First-principles data

1. polar Pca2₁ phase of HfO2 with 12.5 cat.% Gd and compensating vacancies on 3.12% of O sites, (001) film with ε_xx = ε_yy = 0% in the film plane, one Hf28Gd4O62 SQS supercell, homogeneous reversal, former spacer layers carrying the polarization afterwards and former polar layers acting as spacers: r²SCAN+rVV10 (remark: this method missed its lab check; real films switch at far lower fields) intrinsic E_c from the steepest slope of the path (forward) 9.9 MV/cm, backward intrinsic coercive field (maximum-slope estimate from the switching path) 2.2 MV/cm
2. polar orthorhombic (Pca21) HfO2 with La on 12.5% of the cation sites and compensating vacancies on 3.12% of the O sites, with the dopants filling adjacent cation planes in turn, normal to the polar phase's b axis, stress-free, Hf28La4O62 cell, uniform polarization reversal with the polar and spacer layers swapping roles: r²SCAN (remark: the same calculation in r2SCAN+rVV10 missed its lab check; real films switch at far lower fields) intrinsic E_c from the steepest slope of the path (forward) 12.8 MV/cm, backward intrinsic coercive field (maximum-slope estimate from the switching path) 8.1 MV/cm
3. wz-AlN:Mg,Hf with 8.33% Mg and 8.33% Hf as percentages of all cation sites, (0001) film with ε_xx = ε_yy = -3% in the film plane, one Al40Mg4Hf4N48 SQS supercell, all dipoles reversed together via the layered hexagonal structure: PBEsol (remark: the same calculation in r2SCAN+rVV10 missed its lab check; real films switch at far lower fields) intrinsic E_c from the steepest slope of the path (forward) 41.3 MV/cm, backward intrinsic coercive field (maximum-slope estimate from the switching path) 40.5 MV/cm
4. wz-AlN:Li,P with 8.33% Li and 8.33% P as percentages of all cation sites, 0 GPa, one Al40Li4P4N48 quasirandom supercell, spatially uniform +P to −P switching through P6_3/mmc: LDA (remark: the same calculation in r2SCAN+rVV10 missed its lab check; real films switch at far lower fields) intrinsic E_c from the steepest slope of the path (forward) 19.4 MV/cm, backward intrinsic coercive field (maximum-slope estimate from the switching path) 18.6 MV/cm
5. polar Pca2₁ phase of Hf0.5Zr0.5O2 with 12.5 cat.% Ga and compensating vacancies on 3.12% of O sites, ε = 0% (biaxial), (111) film, Hf14Zr14Ga4O62 SQS supercell, uniform P reversal, oxygen moving across the cation planes via a Pbcm structure: PBEsol (remark: the same calculation in r2SCAN+rVV10 missed its lab check; includes an atom's hop to another site; real films switch at far lower fields) intrinsic E_c from the steepest slope of the path (forward) 15.4 MV/cm, backward intrinsic coercive field (maximum-slope estimate from the switching path) 12.9 MV/cm
6. polar Pca2₁ phase of Hf0.5Zr0.5O2 with 6.25 cat.% Sr and 6.25 cat.% W, zero external stress, single Hf14Zr14Sr2W2O64 SQS cell, concerted ferroelectric switching via tetragonal geometry: r²SCAN (remark: the same calculation in r2SCAN+rVV10 missed its lab check; real films switch at far lower fields) intrinsic E_c from the steepest slope of the path (forward) 4.8 MV/cm, backward intrinsic coercive field (maximum-slope estimate from the switching path) 6.7 MV/cm
7. polar orthorhombic (Pca21) HfO2 with La on 6.25% of the cation sites and compensating vacancies on 1.56% of the O sites, (001) film at -1% biaxial strain, one quasi-random Hf30La2O63 cell, uniform polarization reversal through the tetragonal structure: r²SCAN (remark: the same calculation in r2SCAN+rVV10 missed its lab check; the tetragonal structure is distorted; real films switch at far lower fields) intrinsic E_c from the steepest slope of the path (forward) 20.6 MV/cm, backward intrinsic coercive field (maximum-slope estimate from the switching path) 8.7 MV/cm
8. polar orthorhombic (Pca21) HfO2 with Sc on 3.12% of the cation sites and P on 3.12% of the cation sites, stress-free, one quasi-random Hf30ScPO64 cell, uniform polarization reversal with the polar and spacer layers swapping roles: r²SCAN+rVV10 (remark: this method missed its lab check; another path to the same state is lower; real films switch at far lower fields) intrinsic E_c from the steepest slope of the path (forward) 17.1 MV/cm, backward intrinsic coercive field (maximum-slope estimate from the switching path) 18.8 MV/cm
9. Pca2₁ Hf0.5Zr0.5O2 with 12.5% Ti on the cation sites, (001) film with ε_xx = ε_yy = 0% in the film plane, one Hf14Zr14Ti4O64 SQS supercell, homogeneous reversal, former spacer layers carrying the polarization afterwards and former polar layers acting as spacers: r²SCAN+rVV10 (remark: this method missed its lab check; real films switch at far lower fields) intrinsic E_c from the steepest slope of the path (forward) 12.0 MV/cm, backward intrinsic coercive field (maximum-slope estimate from the switching path) 10.3 MV/cm
10. Pca2₁ Hf0.5Zr0.5O2 with 12.5% Ce on the cation sites, ε = 0% (biaxial), (111) film, Hf14Zr14Ce4O64 SQS supercell, uniform P reversal, oxygen moving across the cation planes via a Pbcm structure: LDA (remark: the same calculation in r2SCAN+rVV10 missed its lab check; real films switch at far lower fields) intrinsic E_c from the steepest slope of the path (forward) 15.9 MV/cm, backward intrinsic coercive field (maximum-slope estimate from the switching path) 16.0 MV/cm
11. polar Pca2₁ phase of ZrO2 with 6.25 cat.% Nd and compensating vacancies on 1.56% of O sites, (001) film with ε_xx = ε_yy = -2% in the film plane, one Zr30Nd2O63 SQS supercell, homogeneous reversal, former spacer layers carrying the polarization afterwards and former polar layers acting as spacers: r²SCAN+rVV10 (remark: this method missed its lab check; real films switch at far lower fields) intrinsic E_c from the steepest slope of the path (forward) 8.8 MV/cm, backward intrinsic coercive field (maximum-slope estimate from the switching path) 4.4 MV/cm
12. polar orthorhombic (Pca21) Hf0.75Zr0.25O2 with Sc on 12.5% of the cation sites and compensating vacancies on 3.12% of the O sites, stress-free, one quasi-random Hf21Zr7Sc4O62 cell, uniform polarization reversal with oxygen crossing the cation planes, through Pbcm: r²SCAN+rVV10 (remark: this method missed its lab check; real films switch at far lower fields) intrinsic E_c from the steepest slope of the path (forward) 19.0 MV/cm, backward intrinsic coercive field (maximum-slope estimate from the switching path) 21.1 MV/cm